When interstitial Zr in amorphous HfO2 (net charge 0, mean of per-cell minimum-energy sites) is calculated with r2SCAN meta-GGA (remark: this method missed its lab check; a learned potential made the glass; charge or spin leaves the guest in some cells), the minimum interatomic distance to Zr is 2.06 Å.